Computed values

r2SCAN+rVV10 run on Si(111) with a full top-site H termination (one H per top Si atom) after adsorbing 10.4 H per nm², 1.15 nm² surface cell (remark: a rebuilt layer, which a real surface needn't reach; from a provisional projection) finished: average ICOHP per intact Si–Si back bond before the surface is modified, for a lifted surface Si that goes on to bind 1 added H = -5.55 eV, ⟨ICOHP⟩ of intact backbonds to Si after modification (lifted surface Si bound to 1 added H) = -5.58 eV